Crystal	Space group	Case	Method	Result	expt.
MgAgF4	P21/c, monoclinic	(001)-oriented surface, d_slab = 8.1 Å	r2SCAN meta-GGA	surface energy γ 0.60 J/m^2	-
ordered La2AsTe0.5S0.5	Imma, orthorhombic	(110)-oriented surface, d_slab = 15.3 Å	BLYP	work function φ 2.32 eV	-
SrCa5Ag6	P2/m, monoclinic	neutral vacancy on the calcium sublattice (VCa) (site 1 of 3), 24-atom supercell, elemental reference states	r2SCAN+rVV10	E_form 0.69 eV	-
V3B2	P4/mbm, tetragonal	(101)-oriented surface, d_slab = 9.2 Å	HSE06 hybrid DFT	work function φ 3.80 eV	-
MgCd2S2Te	Cm	-	HSE06 hybrid DFT	cell volume per atom 27.6 Å3/atom	-
BaScAu	P4/nmm, tetragonal	(100)-oriented surface, d_slab = 14.5 Å	HSE06 hybrid DFT	computed Eg 0.00 eV	-
Sc5AlN6	P-3m1, trigonal	-	RS-DDH	computed max. energy gap near EF 0.911 eV; computed occupied-unoccupied gap 0.911 eV	-
orpiment (As2S3)	P21/c, monoclinic	bromine-for-sulfur substitution (BrS) (site 1 of 3), dopant: Br, 2.78%	r2SCAN+D3(BJ)-ATM	computed max. energy gap near EF 1.370 eV; computed occupied-unoccupied gap 0.000 eV	undoped As2S3 (monoclinic, P21/c): band gap 2.5 eV